Calculated properties

According to BLYP, Pb2CdZnSe4 in Pm, No. 6 has an average electron effective mass of 0.53 m₀. At the rVV10 level, C3H20N4O10 in Fmm2 (at 1 GPa) shows an average electron effective mass of 0.63 m₀. At the rVV10 level, C6H4ClNO in P2_1, No. 4 (at 1 GPa) (remark: doubtful) shows an average electron effective mass of 4.88 m₀. At the HSE level, chalcostibite copper antimony disulphide (at 4.5 GPa) shows an average electron effective mass of 0.69 m₀. At the MS0 level, La2As4O8BrCl in I4/mmm, No. 139 shows an average electron effective mass of 0.25 m₀. At the r²SCAN+rVV10 level, Ge2N2O in Imm2, No. 44 shows an average electron effective mass of 0.32 m₀. At the r²SCAN+D3(BJ) level, C12H10Cl2HgN2O4 in P-1, No. 2 (at 0.5 GPa) shows an average electron effective mass of 4.68 m₀. At the r²SCAN+D3(BJ) level, C4H8N3O4P in P1, No. 1 (at 3 GPa) (remark: doubtful) shows an average electron effective mass of 2.13 m₀.